4H-SiC (space group P63mc), W on Si's site, 4H polytype, charge -1, spin 3/2, on the hexagonal site of Si, about C3v symmetry, nucleus: Si with 4 C at 1.85 to 1.90 Å, 3.11 Å from the atom with the most spin, mean of 6 alike
functional: DFT-HSE06
Voronoi atomic spin population ρ: 0.036 electrons
PAW-sphere s spin population of the atom: 0.006 electrons
net p-electron spin within the atom's projector augmented-wave sphere: 0.011 electrons
d-projected spin magnetization within the atom's PAW sphere: 0.003 electrons